First-principles data

Formula	Symmetry	Theory	Harmonic mean of the directional hole effective masses [m₀]
rhombohedral CaCdCl6In2	No. 146	r²SCAN	2.434